Q: What does transition-state theory on HSE06-D3(BJ)//r2SCAN+rVV10 give for tetraisopropoxohafnium adsorbed on β-Si₃N₄(0001) with 6.0 OH/nm² and 6.0 NH/nm² (1.50 nm² of surface per supercell) (remark: not checked against measurements; the slab has a lower form)?
A: The Arrhenius activation energy of molecular desorption (250 °C) is 1.58 eV, the log10 of the rate constant of molecular desorption in s⁻¹ (150 °C) is 2.9, the log10 of the rate constant of molecular desorption in s⁻¹ (250 °C) is 6.5, the log10 of the rate constant of molecular desorption in s⁻¹ (350 °C) is 8.9 and the log10 of the rate constant of molecular desorption in s⁻¹ (450 °C) is 10.6.

Task: estimate the transition-state theory on optB88-vdW//r2SCAN+rVV10 result for dicarbonyl(cyclopentadienyl)(ethyl)ruthenium adsorbed on a-SiO₂ (4.1 OH/nm²) (1.45 nm² of surface per supercell) (remark: not checked against measurements; one patch of a glass that a learned potential made; the slab has a lower form).
Answer: Arrhenius activation energy of molecular desorption (250 °C) 1.20 eV, log10 of the rate constant of molecular desorption in s⁻¹ (150 °C) 4.9, log10 of the rate constant of molecular desorption in s⁻¹ (250 °C) 7.6, log10 of the rate constant of molecular desorption in s⁻¹ (350 °C) 9.5 and log10 of the rate constant of molecular desorption in s⁻¹ (450 °C) 10.8